[RPBE//rev-vdW-DF2] HCOO on the methylcyclopentadienyl-modified Ir(111) slab (initial MeCp surface density 1.9 per nm²), in-plane cell area 1.61 nm² (remark: the same calculation in rev-vdW-DF2 missed its lab check on clean surfaces): formation energy (gas-phase references: H2O, CH4, H2) = 2.25 eV
[HISS] O-site N in amorphous Ga-Zn mixed oxide ([Ga]:[Zn] = 2:1), at an O site with original Ga–O bond lengths of 1.85, 1.90 and 1.90 Å, E_F at the CBM, referenced to ½N2 and ½O2 (remark: a learned potential made the glass; not checked against measurements, and a related check on crystals missed; one site in one model): charged-state formation energy (q = +1) = 6.38 eV, charged-state formation energy (q = -1) = 2.35 eV
[RPBE//rev-vdW-DF2] SiH2Br adsorbed on Si-terminated ZrSi2(021) (axes c < a < b) (remark: the same calculation in rev-vdW-DF2 missed its lab check): formation energy (gas-phase references: SiH4, HBr, H2) = -1.26 eV
[rev-vdW-DF2] SiHI2/CoSi2(111) (Si-terminated) (remark: this method missed its lab check; some starts fell apart, so it may be short-lived): formation energy (gas-phase references: HI, SiH4, H2) = -2.69 eV
[rev-vdW-DF2] CH3CH2C(C)(O)CHCHC/Rh(211) (remark: this method missed its lab check): formation energy (gas-phase references: CH4, H2O, H2) = 6.01 eV
[HSE06 (relaxed in HSE06)] peroxide center from intrinsic hole trapping (q = +2) in amorphous indium-gallium-zinc oxide with a metal atom ratio of 1:3:6, on atoms within a few Å of an O site at the top of the valence band, originally bonded to Zn at 1.93 Å, Zn at 2.02 Å, Zn at 2.03 Å, Zn at 2.13 Å, Fermi level at the conduction band minimum, against the perfect film (remark: a learned potential made the glass; not checked against measurements, and a related check on crystals missed; one site in one model): charged-state formation energy (q = +2) = 3.37 eV
[optB88-vdW//rev-vdW-DF2] Mo(cyclo[CCHCHCHCH])CpCl2 adsorbed on Mo(110) (remark: the same calculation in rev-vdW-DF2 missed its lab check; some starts fell apart, so it may be short-lived): formation energy relative to Mo(s), CH4(g), HCl(g) and H2(g) = 4.48 eV
[optB88-vdW//rev-vdW-DF2] CCCC/NiSi2(111) (Si-terminated) (remark: the same calculation in rev-vdW-DF2 missed its lab check; the surface itself rearranges): ΔE_f [CH4(g)/H2(g) reference] = 8.60 eV
[r2SCAN] a-Al2O3/a-InGaZnO4 interface with a nearby oxygen vacancy, 3.8 Å into a-InGaZnO4 from interface 1, 3 Ga neighbors (E_F = E_VBM of a-InGaZnO4, μ set by O2 molecules) (remark: one site in one model; a nearby site is lower; a lower state of another sort isn't counted; not converged with the cell's size; a lower structure may be missing; not checked against measurements): ΔH_f (q = +2) = 0.47 eV
[r2SCAN] one N atom replacing one O atom in a-InGaZnO4, parent site O, CN = 4: Zn 1.91 Å, In 2.09 Å, In 2.18 Å, In 2.27 Å, Fermi level: CBM, references: ½N2, ½O2 (remark: a learned potential made the glass; not checked against measurements, and a related check on crystals missed; a single hole may be bound too weakly; one site in one model): charged-state formation energy (q = 0) = 4.77 eV
[rev-vdW-DF2] CH3CNHCH3 adsorbed on Ru(0001) (remark: this method missed its lab check): formation energy (gas-phase references: CH4, NH3, H2) = 1.61 eV
[RPBE//rev-vdW-DF2] NH2 adsorbed on Si-terminated MnP-type RhSi(011) (axes b < a < c) (remark: the same calculation in rev-vdW-DF2 missed its lab check): ΔE_f [NH3(g)/H2(g) reference] = -0.57 eV